Calculated properties

When CuGa3P2S2 in P-4m2 is calculated with AK13, the effective mass of electrons is 0.37 mₑ.
We ran rVV10 on GeO₃Sn in No. 146 and found that its effective mass of electrons is 1.11 mₑ.